Simulation summary

an O vacancy in a stack of orthorhombic Hf0.5Zr0.5O2 between W(001) electrodes, 4.1 Å from the electrode's outer plane at interface 1, in the orthorhombic Hf0.5Zr0.5O2, at a site bonded to 1 Hf + 2 Zr, 7.5×10¹³ per cm² | HSE06 (remark: one site in one model; not checked against measurements) | formation energy at the metal gate Fermi level, chemical potential from O₂ molecules 6.19 eV | E_scav(O), this site → interstitial in the electrode interior (negative = exothermic) 6.24 eV | E(O moved to nearer interface) − E(O at this site) 1.52 eV
the gas-phase dissociative ionization e⁻ + OsO2F → OsO2 + F⁺ + 2 e⁻ | r2SCAN-D4//ωB97X-D3(BJ) (remark: not checked against measurements) | minimum energy thermochemically required for the reaction at 0 K 22.69 eV
beta-trisilicon tetranitride, Cr_Si | DD-RSH-CAM (remark: this method missed its lab check on levels) | zero-phonon line (ZPL) for electron capture at q = 0 4.30 eV | relaxation energy E_rel (electron capture, initial charge 0) 1.03 eV | average phonon energy ⟨ħω⟩ for electron trapping at a defect of charge 0 112 meV | lower bound on the Huang–Rhys factor S for electron capture in charge state 0 9.1 | classical barrier for nonradiative electron capture in the 0 charge state 2.62 eV | PL peak position for radiative electron capture by the 0 charge state 3.28 eV
a 5-layer stack of WSe2 in AbA CaC AcA BaB AbA stacking, sites lettered from the bottom, anions in capitals | HSE06-D3(BJ) on r2SCAN+rVV10 geometries (remark: not checked against measurements) | electrostatic potential difference (vacuum above minus vacuum below) 90.6 mV | vertical 2D polarization (up is positive) 0.802 pC/m
gaseous tetrakis(diethylamido)titanium (Ti(NEt2)4), Ti atom (bonded to 4 N), isolated molecule | PBEsol ΔSCF on r2SCAN+rVV10 geometries (remark: its calibration, in a metal, may not carry over; less sure for a transition metal in a compound) | vacuum-referenced Ti 2p3/2 core-level binding energy calibrated against one experimental peak 460.13 eV
Pca2_1 ZrO₂ (101) slab in vacuum (8 cation layers), polar axis c, with 5 H2O taken up on each face per 37 Å² cell | r2SCAN+rVV10 (remark: not checked against measurements; it may have no barrier to the lower form; only metastable) | Δd_1,2/d_bulk (cation layers counted from the positive-polarization face) -8.9 % | Δd_2,3/d_bulk (cation layers counted from the positive-polarization face) 2.9 % | Δd_3,4/d_bulk (cation layers counted from the positive-polarization face) 1.3 % | Δd_4,5/d_bulk (cation layers counted from the positive-polarization face) 0.8 % | Δd_5,6/d_bulk (cation layers counted from the positive-polarization face) 1.1 % | Δd_6,7/d_bulk (cation layers counted from the positive-polarization face) 1.0 %
Al2O3 in R-3c, corundum-type structure, in shear on (11-20) along [1-100], other stresses relaxed | r2SCAN | minimum acoustic wave modulus ρv_min² (10.5% shear strain) 81.0 GPa | minimum acoustic wave modulus ρv_min² (14% shear strain) 44.8 GPa
Al(N(CH3)3) adsorbed on Al/Sc-terminated Al3Sc(111) | r2SCAN+rVV10//rev-vdW-DF2 (remark: the same calculation in rev-vdW-DF2 missed its lab check) | E_f (vs. Al(s), CH₄(g), NH₃(g), H₂(g)) 1.74 eV
aqueous cleavage of the Ga-N bond of Ga(OH)2(H2O)-NHGa(OH)2(H2O) (a cluster model of GaN) by oxalic acid, 3 further explicit waters, etchant at 1 mol/L, a path on which the metal first binds the new group | LC-ωPBE-D3(BJ)/SMD//B3LYP-D4 (remark: this method missed its lab check; no saddle was found, so a constrained structure stands in for it; includes the metal's uptake of water; the metal may hold too few waters; forms with a further bridge, which can be much lower, were left out) | ΔG‡ for Ga-N bond cleavage via TS3 measured from the separated reactants at 25 °C 5.9 kJ/mol
amorphous multicomponent oxide with In, Ga and Zn cations in a mole ratio of 1:1:4, O atom (bonded to 1 Ga and 3 Zn at 1.87 to 2.14 Å), defect-free, quenched sample 1 | r2SCAN (remark: such values missed their lab check; a learned potential made the glass) | oxygen-17 quadrupolar coupling C_Q 2.71 MHz | EFG asymmetry parameter η 0.09
In_3 cluster on Ru(0001) with a 1/4 ML (2×2) O overlayer in hcp hollow sites, unreacted with the surface | r2SCAN+rVV10 (remark: this method missed its lab check; the slab's magnetism may be an artefact; the heaped form may be barely stable, or a saddle) | energy of the heaped or upright form less the flat-lying form 1.27 eV
gaseous WSCl⁺, triplet, cation of: chlorosulfidotungsten | ωB97X-D3(BJ) | q_Hirshfeld(W) 0.83 e | q_Hirshfeld(S) 0.12 e | q_Hirshfeld(Cl) 0.05 e | Hirshfeld ρ_s(W) 2.05 | Hirshfeld ρ_s(S) -0.14 | Hirshfeld ρ_s(Cl) 0.09